First-principles data

XeF4 (space group I4/m)
functional: LDA
calculated smallest valence-to-conduction band gap at the same k-point: 3.502 eV

Sn₂MgPb₂S₅ (space group R3̄m, no. 166)
functional: HSE
calculated smallest valence-to-conduction band gap at the same k-point: 0.615 eV